Na2AgSn [No. 47] was studied in a learned potential, which relaxed it where DFT didn't, where its MLIP-relaxed volume equals 23.07 Å3/atom, its formation energy after relaxation with a machine-learned potential only equals -0.037 eV atom⁻¹ and its energy above hull (E_hull) from relaxation with only a machine learning interatomic potential equals 126 meV per atom.